Simulation summary

Q: What does r2SCAN+rVV10 give for Hf2AsSe2 (space group R-3m)?
A: The reflectance at 450 nm is 31 %, the reflectance at 550 nm is 21 %, the reflectance at 633 nm is 36 % and the reflectance at 650 nm is 41 %.

Q: What does DFT (r2SCAN) give for Pd2La3Ge3 (space group Cmcm)?
A: The reflectance at 450 nm is 41 %, the reflectance at 550 nm is 44 %, the reflectance at 633 nm is 46 % and the reflectance at 650 nm is 46 %.

Task: estimate the r2SCAN+rVV10 result for Ag2SiTe3 (space group Imm2).
Answer: reflectance at 450 nm 32 %, reflectance at 550 nm 33 %, reflectance at 633 nm 30 % and reflectance at 650 nm 30 %

Q: What does DFT (r2SCAN) give for AgZr2 (space group P4/nmm)?
A: The reflectance at 450 nm is 56 %, the reflectance at 550 nm is 55 %, the reflectance at 633 nm is 52 % and the reflectance at 650 nm is 53 %.

Q: What does DFT (r2SCAN) give for Hf3GeP2 (space group Immm)?
A: The reflectance at 450 nm is 46 %, the reflectance at 550 nm is 43 %, the reflectance at 633 nm is 40 % and the reflectance at 650 nm is 40 %.

Q: What does r2SCAN+rVV10 give for Ca7As3N2 (space group Cmmm)?
A: The reflectance at 450 nm is 29 %, the reflectance at 550 nm is 22 %, the reflectance at 633 nm is 18 % and the reflectance at 650 nm is 17 %.

Q: What does DFT (r2SCAN) give for GaAuAg2 (space group Pnma)?
A: The reflectance at 450 nm is 70 %, the reflectance at 550 nm is 70 %, the reflectance at 633 nm is 71 % and the reflectance at 650 nm is 71 %.

Task: estimate the DFT (r2SCAN) result for ordered In0.2Ga0.4Al0.4 (space group C2/m).
Answer: reflectance at 450 nm 80 %, reflectance at 550 nm 79 %, reflectance at 633 nm 78 % and reflectance at 650 nm 78 %

Task: estimate the DFT (r2SCAN) result for AlAu2 (space group Cmc21).
Answer: reflectance at 450 nm 72 %, reflectance at 550 nm 74 %, reflectance at 633 nm 73 % and reflectance at 650 nm 72 %

Q: What does DFT (r2SCAN) give for ZnRh3Ti2 (space group P4/mmm)?
A: The reflectance at 450 nm is 52 %, the reflectance at 550 nm is 47 %, the reflectance at 633 nm is 46 % and the reflectance at 650 nm is 46 %.

Q: What does r2SCAN+rVV10 give for 1T-vanadium disulfide?
A: The reflectance at 450 nm is 32 %, the reflectance at 550 nm is 44 %, the reflectance at 633 nm is 42 % and the reflectance at 650 nm is 42 %.

Q: What does DFT (r2SCAN) give for In2Au3Sb (space group Cmcm)?
A: The reflectance at 450 nm is 72 %, the reflectance at 550 nm is 76 %, the reflectance at 633 nm is 77 % and the reflectance at 650 nm is 77 %.

Q: What does DFT (r2SCAN) give for In3Mg2Ba (space group P63/mmc)?
A: The reflectance at 450 nm is 66 %, the reflectance at 550 nm is 69 %, the reflectance at 633 nm is 71 % and the reflectance at 650 nm is 71 %.

Q: What does DFT (r2SCAN) give for PdZrHf (space group P4/nmm)?
A: The reflectance at 450 nm is 55 %, the reflectance at 550 nm is 61 %, the reflectance at 633 nm is 63 % and the reflectance at 650 nm is 63 %.

Q: What does r2SCAN+rVV10 give for P2H4I3 (space group C2/c)?
A: The reflectance at 450 nm is 24 %, the reflectance at 550 nm is 36 %, the reflectance at 633 nm is 38 % and the reflectance at 650 nm is 38 %.

Task: estimate the DFT (r2SCAN) result for Zn2MoHf3 (space group Cmmm).
Answer: reflectance at 450 nm 53 %, reflectance at 550 nm 50 %, reflectance at 633 nm 48 % and reflectance at 650 nm 48 %